{"compound": "amorphous InGaZnO4 of low density (5.53 g/cm³)", "system": "Ga atom (bonded to 4 O; 3.56 Å from the defect) at interstitial H (charge -1; as H on metal; nearest metals Zn at 1.6 Å, Zn at 1.7 Å, Zn at 2.9 Å, Zn at 3.1 Å and In at 3.3 Å)", "method": "DFT-r2SCAN", "remark": "not checked against measurements; a learned potential made the glass; usually not the lowest form at this charge; without the cell's charged background, about 0.2 eV higher per unit of positive charge; with the core hole its sign may differ", "Ga 1s binding energy shift without final-state effects, relative to the Ga average in the defect-free film [eV]": -0.21, "initial-state Ga 1s core-level shift (CLS) from the same atom's binding energy in the pristine structure [eV]": -0.07}